## K₂CaSe₂ (#164)
HSE06 results
calculated band gap: 3.04 eV